Simulation summary

LAK run on Mo on Al's site in a stack of amorphous Al2O3 between Mo(110) electrodes, 2.3 Å from the electrode's outer plane at interface 1, at a site bonded to 4 O, 8.9×10¹³ per cm² (remark: one site in one model; the defect moves or rebonds away from this site; includes another atom's leaving its site; includes a wider rearrangement of the stack; only its sign was checked against measurements) finished: shift of the electron barrier (positive if the effective work function rises) = -0.12 eV
DFT-HSE06 run on an N vacancy in a stack of monoclinic HfO2(001) between TaN(001) electrodes, 4.2 Å inside the electrode from interface 1, at a site bonded to 6 Ta, 7.5×10¹³ per cm² (remark: one site in one model; only its sign was checked against measurements) finished: shift of the electron barrier (positive if the effective work function rises) = -0.04 eV
DFT-HSE06 run on boron interstitial in an ruthenium(0001)/amorphous HfO2/ruthenium(0001) stack, 1.5 Å from the electrode's outer plane at interface 1, 10.5×10¹³ per cm² (remark: one site in one model; run without spin; only its sign was checked against measurements) finished: shift of the electron barrier (positive if the effective work function rises) = -0.18 eV
DFT-HSE06 run on interstitial oxygen in an m-HfO2(001) stack contacted on both sides by Ti3AlC(001) electrodes, 4.1 Å inside the electrode from interface 1, 7.5×10¹³ per cm² (remark: one site in one model; run without spin; only its sign was checked against measurements) finished: shift of the electron barrier (positive if the effective work function rises) = -0.01 eV
DFT-PBEsol run on substitutional C at the O site in amorphous Al2O3 between two Ru(0001) electrodes, 1.3 Å from the electrode's outer plane at interface 1, at a site bonded to 2 Al + 1 Ru, 10.5×10¹³ per cm² (remark: one site in one model; the defect moves or rebonds away from this site; only its sign was checked against measurements) finished: shift of the electron barrier (positive if the effective work function rises) = -0.13 eV
LAK run on interstitial H in a stack of monoclinic HfO2(010) between Pt(111) electrodes, 1.7 Å from the electrode's outer plane at interface 1, 9.4×10¹³ per cm² (remark: one site in one model; run without spin; only its sign was checked against measurements) finished: shift of the electron barrier (positive if the effective work function rises) = -0.04 eV
LAK run on V_O in TaN(001)/a-Al2O3/TaN(001) with 4.8 additional O/nm², 2.0 Å from the electrode's outer plane at interface 2, at a site bonded to 1 Al + 1 Ta, 8.0×10¹³ per cm² (remark: one site in one model; only metastable here; includes a wider rearrangement of the stack; only its sign was checked against measurements) finished: shift of the electron barrier (positive if the effective work function rises) = 0.06 eV
DFT-PBEsol run on Al_Hf defect in a Mo(110)/monoclinic HfO2(010)/Mo(110) capacitor (O excess of 5.6 nm⁻²), 3.3 Å from the electrode's outer plane at interface 1, in the monoclinic HfO2, at a site bonded to 7 O, 9.4×10¹³ per cm² (remark: one site in one model; includes another atom's leaving its site; only its sign was checked against measurements) finished: shift of the electron barrier (positive if the effective work function rises) = 0.04 eV